WC predicts that Cs2GeClBr3 (Immm) has a heat of formation of -1.63 eV/atom.
DFT (PBEsol) predicts that Hg2Be5S7 (I-4m2) has a heat of formation of -0.79 eV/atom.
DFT (PBEsol) gives FeRuN4 (P21212) a heat of formation of 0.10 eV/atom.
WC predicts that Ag2HgSnS3Se (Pc) (remark: doubtful: it includes the strain energy of another functional's geometry) has a heat of formation of -0.18 eV/atom.
RPA@r2SCAN gives MgGaF5 (C2/c) a heat of formation of -3.18 eV/atom.
HSE06+D3(BJ) predicts that HfPtS4 (C2/m) (remark: doubtful: it includes the strain energy of another functional's geometry) has a heat of formation of -1.09 eV/atom.
DFT (PBEsol) predicts that YFeGe (P4/nmm) has a heat of formation of -0.61 eV/atom.
RPA@r2SCAN predicts that CoNi3Si2 (P-6m2) has a heat of formation of -0.34 eV/atom.
SevenNet-l3i5 (machine-learned potential) predicts that Nb2WCo5Ni4 (Pmm2) has a heat of formation of -0.11 eV/atom.
r2SCAN+rVV10 gives W2SSeTe2 (P3m1) a heat of formation of -0.37 eV/atom.
DFT-LDA predicts that AuCuBr6 (R-3) has a heat of formation of -0.40 eV/atom.
r2SCAN meta-GGA predicts that SrPdF5 (Immm) has a heat of formation of -2.65 eV/atom.